First-principles data

We ran optB88-vdW//rev-vdW-DF2 on the reaction Ir(cod)(Cp)* → Ir(Cp)* + cod* on Ir(211) precovered with 7.7 O per nm² (1.82 nm² cell, cod: 1,5-cyclooctadiene) (remark: the same calculation in rev-vdW-DF2 missed its lab check on clean surfaces' barriers; any barrier to entering the layer is left out) and found that its transition-state energy referenced to the vapour-phase reactant is -0.64 eV.
We ran rev-vdW-DF2 on the reaction Ru(CH2CHCHCH2)(PhEt)* → Ru(CH2CHCHCH)(PhEt)* + H* on Ru(0001) precovered with 10.1 H per nm² (1.59 nm² cell, PhEt: ethylbenzene) (remark: this method missed its lab check on clean surfaces' barriers; the search may have missed a lower arrangement of the layer) and found that its transition-state energy referenced to the vapour-phase reactant is -2.20 eV and its transition-state energy relative to that on the clean surface, both referenced to the gas phase is 0.86 eV.